[r2SCAN] YIrH6 in F-43m, (110) surface: ionisation energy = 6.47 eV
[r2SCAN] CuSiP2 in I-42d, tetragonal: average volume per atom = 17.7 A^3/atom